Calculated properties

compound; space group; system; functional; remark; result; experiment
Sr₃PBi; P6̄m2; -; PET-OMat-S (machine-learned potential); -; E_f -0.77 eV atom⁻¹; -
Ga₅P₃As₂; Imm2; -; PBEsol; -; "density ρ 4.658 g/cc; avg. NN distance rNN 2.371 Å; cell length a 3.910 Å; cell length b 19.54 Å; lattice constant c 5.518 Å; average distance from the Ga site to its 4 nearest neighbors 2.393 Å"; -
Ni₂TiBaSb₂; R3m; -; PBEsol+SOC; -; calculated E_gap 0.00 eV; -
clinoenstatite (magnesium metasilicate); -; +1.6% biaxial strain in the (010) plane, other dimensions held; r2SCAN; -; "elastic strain energy 4.746 meV/atom; avg. in-plane stress (+ = tension) 4.342 GPa"; -
Pt10In2CSe; Pmmm; -; PBE; -; E_f 0.03 eV atom⁻¹; -
CdHgSe2; P3m1; +2.4% uniaxial strain along [1-100]; Stillinger-Weber (force field); without LO-TO splitting; highest-frequency Γ mode without LO–TO splitting 247 1/cm; -
SrV6O16; Amm2; -; r2SCAN; -; magnetization M 0.00 Bohr magnetons per atom; -
WHf; Pm3̄m; +0.8% biaxial strain in the (110) plane; PET-OMAD-S (machine-learned potential); -; min. optical phonon freq. at Γ (imag. as negative) 161.6 1/cm; -
MoSeTe; R3m; +4.5% shear strain between [1-100] and [11-20]; GW (G0W0 from PBE); -; calculated E_gap 0.82 eV; -
AuNiSi₄; P4/mmm; -; PET-OMat-S (machine-learned potential); -; "second-order elastic constant C11 142.4 GPa; second-order elastic constant C12 88.08 GPa; second-order elastic constant C13 109.8 GPa; second-order elastic constant C33 157.5 GPa; second-order elastic constant C44 -16.63 GPa"; -
Pb₂InN; P6₃/mmc; on the lattice of InSn2N; PBE; doubtful; density of states N(E) averaged over approximately EF ± 0.2 eV 0.359 states/eV per atom; -
AlInCo₄Fe₂; R3̄m; +3.6% biaxial strain in the (0001) plane, other dimensions held; PBEsol; -; magnetization M 1.26 Bohr magnetons per atom; -
AlIn₃P₂As₂; Cm; +2% biaxial strain in the (001) plane; GW (G0W0 from PBE); -; calculated smallest direct gap 0.976 eV; -
ZnSnSeTe; P3m1; -; PET-MAD-S 1.6 (machine-learned potential); -; min. optical phonon freq. at Γ (imag. as negative) 30.79 1/cm; -
CSi₉; I4̄; -; HSE06@PBE; -; calculated E_gap 1.33 eV; -
ZrNbN2; P3m1; -; PBE; -; volume per atom 11.4 Å³/atom; -
TiZrTe₄; -; 2D form, +1.2% biaxial strain in its plane; PBEsol; -; E_vac − EF 4.94 eV; -
Al₂CuAgNi₂; Amm2; -; PBE; -; volume per atom 15.6 Å³/atom; -
AgAu; P6̄m2; -; WC; doubtful; mean Fermi velocity ⟨vF⟩ 12.44 10⁵ m/s; -
Fe₄LaP₁₂; Im3̄; +0.5% biaxial strain in the (001) plane; vdW-DF2; doubtful; density of states N(E) averaged over approximately EF ± 0.4 eV 0.297 states/eV per atom; -
hafnium titanate (HfTiO₄); I4̄m2; +3% uniaxial strain along [001], other dimensions held; RPBE; -; calculated E_gap 2.23 eV; HfTiO4 (orthorhombic, Pbcn): optical gap = 3.42 eV (film, annealed, indirect allowed transition, XPS Hf:Ti 0.38:0.62, optical absorption)
CdZnTe2; P-4m2; -1.6% uniaxial strain along [001]; PBE; -; electron band mass 0.06 m₀; -
Ba2Ca3As2O2; I4/mmm; -; PBEsol; -; K0 48 GPa; -
Hg₂SSe; Pmn2₁; -; B3LYP; doubtful: it includes the strain energy of another functional's geometry; total-energy difference E − E(ordered Cm) -0.850 meV/atom; -